DFT results

Formula & Case & Functional & Remark & Result \\
\hline
non-crystalline Ga-Zn oxide of metal composition Ga:Zn = 1:2 & Zn atom (bonded to 4 O; 3.64 Å from the defect) at interstitial H (charge -1; as a hydroxyl; nearest metals Zn at 2.4 Å, Zn at 2.6 Å, Zn at 2.6 Å, Zn at 2.6 Å and Zn at 2.7 Å) & HSE06 on r2SCAN geometries & such values missed their lab check; a learned potential made the glass; metals trap two of the electrons, and in HSE06 such forms are almost never as stable as charge +1; includes a lasting rearrangement of the glass & ⁶⁷Zn quadrupole coupling C_Q (eQV_zz/h) 32.8 MHz \\
amorphous In-Ga-Zn oxide (In:Ga:Zn = 3:1:1) & Zn atom (bonded to 4 O at 1.93 to 2.08 Å), defect-free, quenched sample 7 & LAK on r2SCAN geometries & such values missed their lab check; a learned potential made the glass; the sign means little, as η is near 1 & ⁶⁷Zn quadrupole coupling C_Q (eQV_zz/h) 13.7 MHz \\
amorphous InGaZnO4 & Zn atom (neighbours O at 1.92, 1.95 and 2.16 Å; H at 1.58 Å; nearest metal Ga at 2.84 Å; 1.58 Å from the defect) at an O vacancy holding one H (charge -1; as H on metal; the missing O was bonded to 2 Ga and 1 Zn; nearest metals Ga at 1.5 Å, Ga at 1.5 Å, Zn at 2.0 Å, Zn at 3.8 Å and In at 3.8 Å) & HSE06 on r2SCAN geometries & such values missed their lab check; a learned potential made the glass; metals trap two of the electrons, and in HSE06 such forms are almost never as stable as charge +1 & ⁶⁷Zn quadrupole coupling C_Q (eQV_zz/h) 35.6 MHz; ηQ 0.42 \\
a-InGaZnO (In:Ga:Zn = 2:1:1) & Zn atom (bonded to 4 O; 2.68 Å from the defect) at interstitial H (charge -1; as H on metal; nearest metals In at 1.8 Å, In at 1.9 Å, Zn at 2.7 Å, Zn at 3.0 Å and In at 3.2 Å) & HSE06 on r2SCAN geometries & such values missed their lab check; a learned potential made the glass; usually not the lowest form at this charge & ⁶⁷Zn quadrupole coupling C_Q (eQV_zz/h) -31.1 MHz \\
non-crystalline Ga-Zn oxide of metal composition Ga:Zn = 2:1 & Zn atom (bonded to 5 O; to 6 O without the defect; 3.00 Å from the defect) at interstitial H (charge -1; as H on metal; nearest metals Ga at 1.7 Å, Zn at 1.8 Å, Ga at 2.2 Å, Zn at 3.0 Å and Ga at 3.1 Å) & HSE06 on r2SCAN geometries & such values missed their lab check; a learned potential made the glass; usually not the lowest form at this charge & ⁶⁷Zn quadrupole coupling C_Q (eQV_zz/h) 19.8 MHz \\
non-crystalline In-Zn oxide of metal composition In:Zn = 5:1 & Zn atom (bonded to 4 O at 1.87 to 2.20 Å), quenched sample no. 6, free of defects & r2SCAN with semicore states & such values missed their lab check; a learned potential made the glass & ⁶⁷Zn quadrupole coupling C_Q (eQV_zz/h) 39.1 MHz \\
non-crystalline In-Zn oxide of metal composition In:Zn = 1:2 & Zn atom (bonded to 4 O; 3.43 Å from the defect) at an O vacancy (charge 0; the missing O was bonded to 4 Zn; nearest metals Zn at 1.6 Å, Zn at 1.7 Å, Zn at 1.8 Å, Zn at 2.4 Å and Zn at 3.4 Å) & LAK on r2SCAN geometries & such values missed their lab check; a learned potential made the glass & ⁶⁷Zn quadrupole coupling C_Q (eQV_zz/h) -23.9 MHz \\
non-crystalline Ga-Zn oxide of metal composition Ga:Zn = 1:5 & Zn atom (bonded to 4 O; 2.56 Å from the defect) at an O vacancy holding two H (charge +2; as one H on metal and a hydroxyl; the missing O was bonded to 4 Zn; nearest metals Zn at 1.9 Å, Zn at 1.9 Å, Zn at 2.3 Å, Zn at 2.9 Å and Zn at 3.1 Å) & r2SCAN & such values missed their lab check; a learned potential made the glass & ⁶⁷Zn quadrupole coupling C_Q (eQV_zz/h) 25.0 MHz; ηQ 0.53 \\
a-InGaZnO (In:Ga:Zn = 2:3:1) & Zn atom (with a share of the trapped electrons; neighbours O at 1.89, 1.95 and 2.11 Å; nearest metal Ga at 2.45 Å; 1.95 Å from the defect) at an O vacancy (charge 0; the missing O was bonded to 1 In, 1 Ga and 2 Zn; nearest metals Ga at 1.3 Å, Zn at 1.8 Å, Zn at 1.9 Å, In at 2.4 Å and In at 3.3 Å) & r2SCAN & such values missed their lab check; a learned potential made the glass & ⁶⁷Zn quadrupole coupling C_Q (eQV_zz/h) 25.3 MHz; ηQ 0.53 \\
non-crystalline In-Zn oxide of metal composition In:Zn = 1:5 & Zn atom (bonded to 5 O; to 4 O without the defect; 3.72 Å from the defect) at an O vacancy holding one H (charge -1; as H on metal; the missing O was bonded to 2 In and 2 Zn; nearest metals Zn at 1.8 Å, In at 2.3 Å, In at 2.4 Å, Zn at 2.7 Å and Zn at 3.6 Å) & HSE06 on r2SCAN geometries & such values missed their lab check; a learned potential made the glass; it may ionize in a larger cell; metals trap two of the electrons, and in HSE06 such forms are almost never as stable as charge +1 & ⁶⁷Zn quadrupole coupling C_Q (eQV_zz/h) 10.7 MHz \\
amorphous In-Ga-Zn oxide (In:Ga:Zn = 2:1:3) & Zn atom (bonded to 5 O; 2.56 Å from the defect) at interstitial H (charge +1; as a hydroxyl; nearest metals In at 2.4 Å, Zn at 2.4 Å, Zn at 2.5 Å, Zn at 2.6 Å and Zn at 2.7 Å) & r2SCAN & such values missed their lab check; a learned potential made the glass & ⁶⁷Zn quadrupole coupling C_Q (eQV_zz/h) -7.4 MHz; ηQ 0.89 \\
non-crystalline In-Zn oxide of metal composition In:Zn = 2:1 & Zn atom (bonded to 4 O; 2.73 Å from the defect) at interstitial H (charge -1; as a hydroxyl; nearest metals In at 2.4 Å, In at 2.6 Å, Zn at 2.7 Å, Zn at 2.7 Å and In at 2.8 Å) & LAK on r2SCAN geometries & such values missed their lab check; a learned potential made the glass; it may ionize in a larger cell; metals trap two of the electrons, and in HSE06 such forms are almost never as stable as charge +1 & ⁶⁷Zn quadrupole coupling C_Q (eQV_zz/h) 20.9 MHz \\
amorphous Ga-Zn oxide (Ga:Zn = 1:1) & Zn atom (bonded to 5 O at 1.94 to 2.38 Å), defect-free, quenched sample 8 & r2SCAN with semicore states & such values missed their lab check; a learned potential made the glass & ⁶⁷Zn quadrupole coupling C_Q (eQV_zz/h) 13.3 MHz \\
a-InGaZnO (In:Ga:Zn = 1:3:6) & Zn atom (with a share of the trapped electrons; neighbours O at 1.96, 2.00 and 2.17 Å; nearest metal Zn at 2.57 Å; 1.63 Å from the defect) at an O vacancy (charge 0; the missing O was bonded to 4 Zn; nearest metals Zn at 1.6 Å, Zn at 1.8 Å, Zn at 1.9 Å, Zn at 2.6 Å and Ga at 3.5 Å) & r2SCAN & such values missed their lab check; a learned potential made the glass & ⁶⁷Zn quadrupole coupling C_Q (eQV_zz/h) 20.0 MHz; ηQ 0.79 \\
a-InGaZnO (In:Ga:Zn = 1:1:4) & Zn atom (bonded to 4 O; 3.91 Å from the defect) at an O vacancy (charge +2; the missing O was bonded to 1 In and 2 Zn; nearest metals Zn at 1.9 Å, Zn at 2.2 Å, Zn at 2.6 Å, In at 3.0 Å and In at 3.4 Å) & LAK on r2SCAN geometries & such values missed their lab check; a learned potential made the glass; the sign means little, as η is near 1 & ⁶⁷Zn quadrupole coupling C_Q (eQV_zz/h) -19.5 MHz \\
amorphous In-Zn oxide (In:Zn = 1:1) & Zn atom (bonded to 4 O at 1.99 to 2.05 Å), defect-free, quenched sample 7 & r2SCAN with semicore states & such values missed their lab check; a learned potential made the glass & ⁶⁷Zn quadrupole coupling C_Q (eQV_zz/h) -17.4 MHz \\
a-InGaZnO (In:Ga:Zn = 10:1:1) & Zn atom (bonded to 4 O; 3.41 Å from the defect) at an O vacancy (charge +2; the missing O was bonded to 4 In; nearest metals In at 2.1 Å, In at 2.2 Å, In at 2.5 Å, In at 2.6 Å and Zn at 3.4 Å) & LAK on r2SCAN geometries & such values missed their lab check; a learned potential made the glass & ⁶⁷Zn quadrupole coupling C_Q (eQV_zz/h) 22.7 MHz \\
a-InGaZnO (In:Ga:Zn = 2:1:2) & Zn atom (neighbours O at 1.98, 2.00 and 2.02 Å; H at 1.65 Å; nearest metal Ga at 2.94 Å; 1.65 Å from the defect) at an O vacancy holding one H (charge +1; as H on metal; the missing O was bonded to 1 Ga and 3 Zn; nearest metals Zn at 2.0 Å, Zn at 2.2 Å, Ga at 2.3 Å, Zn at 2.7 Å and Zn at 3.3 Å) & HSE06 on r2SCAN geometries & such values missed their lab check; a learned potential made the glass & ⁶⁷Zn quadrupole coupling C_Q (eQV_zz/h) -19.1 MHz; ηQ 0.17 \\
a-InGaZnO (In:Ga:Zn = 3:1:2) & Zn atom (bonded to 4 O; 3.68 Å from the defect) at interstitial H (charge +1; as a hydroxyl; nearest metals Zn at 2.4 Å, In at 2.5 Å, Zn at 2.7 Å, In at 2.8 Å and Ga at 2.8 Å) & HSE06 on r2SCAN geometries & such values missed their lab check; a learned potential made the glass & ⁶⁷Zn quadrupole coupling C_Q (eQV_zz/h) -15.8 MHz \\
a-InGaZnO (In:Ga:Zn = 4:1:1) & Zn atom (bonded to 4 O; 3.51 Å from the defect) at an O vacancy holding one H (charge -1; as H on metal; the missing O was bonded to 2 In, 1 Ga and 1 Zn; nearest metals Zn at 2.0 Å, In at 2.2 Å, In at 2.3 Å, Ga at 2.5 Å and Ga at 3.3 Å) & r2SCAN & such values missed their lab check; a learned potential made the glass; it may ionize in a larger cell; metals trap two of the electrons, and in HSE06 such forms are almost never as stable as charge +1 & ⁶⁷Zn quadrupole coupling C_Q (eQV_zz/h) 14.3 MHz; ηQ 0.86 \\
a-InGaZnO (In:Ga:Zn = 1:1:2) & Zn atom (bonded to 4 O; to 5 O without the defect; 2.56 Å from the defect) at an O vacancy holding two H (charge 0; as two H on metals; the missing O was bonded to 2 In and 2 Zn; nearest metals Zn at 1.8 Å, In at 2.2 Å, In at 2.4 Å, Zn at 2.6 Å and Ga at 3.3 Å) & r2SCAN & such values missed their lab check; a learned potential made the glass & ⁶⁷Zn quadrupole coupling C_Q (eQV_zz/h) 19.8 MHz; ηQ 0.62 \\
a-InGaZnO (In:Ga:Zn = 1:2:1) & Zn atom (bonded to 4 O; 3.95 Å from the defect) at interstitial H (charge -1; as a hydroxyl; nearest metals In at 2.6 Å, In at 2.6 Å, Ga at 2.7 Å, Ga at 2.8 Å and Ga at 3.0 Å) & r2SCAN & such values missed their lab check; a learned potential made the glass; metals trap two of the electrons, and in HSE06 such forms are almost never as stable as charge +1; includes a lasting rearrangement of the glass & ⁶⁷Zn quadrupole coupling C_Q (eQV_zz/h) 39.8 MHz; ηQ 0.28 \\